First-principles data

| Crystal | Symmetry | Method | Result | measured |
|---|---|---|---|---|
| stannite Ag2CdS4Sn | - | r2SCAN+rVV10 | calculated lowest direct bandgap 0.61 eV; calculated electronic band gap Eg with SOC included 0.58 eV | - |
| Bi3LuO6 | R-3 | r2SCANh | calculated lowest direct bandgap 3.59 eV; ρ 8.81 g cm⁻³; energy above the lowest-energy combination of other phases 74 meV per atom | - |
| Ba2C3FLaO9 | P2_1/m | HSE06 | calculated lowest direct bandgap 6.80 eV | - |
| Cd3SiO5 | P4/nmm | HSE06 | calculated lowest direct bandgap 2.52 eV; calculated electronic band gap Eg with SOC included 2.52 eV; ρ 6.34 g cm⁻³; energy above the lowest-energy combination of other phases 2 meV per atom | - |
| Mg4Te3S | I-42m | HSE06 | calculated lowest direct bandgap 3.07 eV | - |
| BiInO4 | Cmmm | HSE06 | calculated lowest direct bandgap 0.80 eV | - |
| Cd4S5Zn | I-4 | HSE06 | calculated lowest direct bandgap 2.27 eV; calculated electronic band gap Eg with SOC included 2.24 eV; ρ 4.62 g cm⁻³; energy above the lowest-energy combination of other phases 7 meV per atom | - |
| AlTaO4 | Cmmm | HSE06 | calculated lowest direct bandgap 3.55 eV; calculated electronic band gap Eg with SOC included 3.56 eV; ρ 7.31 g cm⁻³; energy above the lowest-energy combination of other phases 67 meV per atom | AlTaO4 (alumotantite, Pbcn): density = 7.47 g/cm³ |